{"formula": "SrMnBi₂", "sg": "I4/mmm, No. 139", "case": "Mo as a dilute alloying solute", "xc": "r2SCAN+rVV10", "remark": "it replaces Mn", "heat of solution at saturation [eV]": 1.62, "change of volume [Å³ per solute atom]": -4.6, "solute moment [μB]": 2.5}
{"formula": "La5Ti4O15", "sg": "P-3c1", "case": "(0001) surface, ending in La over 3 O", "xc": "r2SCAN", "work function [eV]": 1.96}
{"formula": "In₂Cr₃F₈(121) surface", "sg": "P1̄, No. 2", "case": "outermost layer 4 F, subsurface InCr", "xc": "r2SCAN+U+rVV10", "moment within spheres of topmost atoms (Cr) [μB]": 2.97}
{"formula": "AgCd₂GaTe₄(001) surface", "sg": "I4̄2m, No. 121", "case": "outermost layer a half-occupied layer of Cd, subsurface 2 Te, from the bulk band edges", "xc": "r2SCAN+rVV10", "electron affinity [eV]": 4.14}
{"formula": "Mg₃HgS₄", "sg": "P4̄3m, No. 215", "case": "mercury monovacancy (V_Hg)", "xc": "r2SCAN with HSE06 band edges", "remark": "further charges may be stable", "zero phonon line (electron capture at charge -1) [eV]": 1.11, "relaxation energy (electron capture at charge -1) [eV]": 0.55, "mean phonon energy (electron capture at charge -1) [meV]": 34, "lower bound on the Huang Rhys factor (electron capture at charge -1)": 16.1, "classical barrier to nonradiative capture (electron capture at charge -1) [eV]": 0.15, "emission peak if radiative (electron capture at charge -1) [eV]": 0.57}
{"formula": "Sr5Ge2N6", "sg": "C2/c", "case": "La on Sr's site, site 8f at 0.16 0.41 0.72", "xc": "r2SCAN with HSE06 band edges", "transition level above valence band (+1/0) [eV]": 2.50, "transition level below conduction band (+1/0) [eV]": 0.01}
{"formula": "double perovskite Cs₂NaInF₆(100) surface", "case": "outermost layer a half-occupied layer of Cs, subsurface F, from the bulk band edges", "xc": "HSE06", "ionization energy [eV]": 8.21}
{"formula": "orthorhombic YF₃", "case": "interstitial oxygen (Oᵢ) diffusion, q = -2", "xc": "RPA+ on HSE06's orbitals", "remark": "this method missed its lab check", "migration barrier (within the (1 0 0) plane) [eV]": 1.03}